Compound; Space group; Case; Theory; Remark; Result
sodium yttrium scandium selenide Na₂YScSe₄; P2/m, No. 10; -; DFT-PBEsol; -; static dielectric constant 16.2
K2TlInI4; P2/m; -; MACE-MPA-0 (machine-learned potential); -; bulk modulus 13 GPa
Y3Rh2Ag; P4/mmm; +0.75% biaxial strain in the (001) plane; DFT-HSE06; -; mean in-plane stress, positive in tension 1.292 GPa
ZrPt intermetallic; Pmma, No. 51; on the lattice of TiPt; HISS; -; "density of states within about 0.2 eV of the Fermi level 0.453 states/eV per atom; mean Fermi velocity 6.619 10⁵ m/s"
ZrPdIn₂ intermetallic; P4/mmm, No. 123; -; DFT-PBEsol; -; bulk modulus 119 GPa
C₂CsO₂; C2/m, No. 12; -; DFT-HSE06; -; calculated band gap 4.19 eV
MgHg2Zn2Se5; I-4m2; -; LAK; doubtful: it includes the strain energy of another functional's geometry; formation energy -0.65 eV/atom
tantalum tungsten vanadium carbide TaWV₂C₄; P3m1, No. 156; -; DFT-PBEsol; -; "density of states within about 0.2 eV of the Fermi level 0.795 states/eV per atom; shear modulus (Hill average) 155.6 GPa; Young's modulus (Hill average) 402.4 GPa; elastic constant C11 551.6 GPa; elastic constant C12 192.9 GPa; elastic constant C13 172.6 GPa"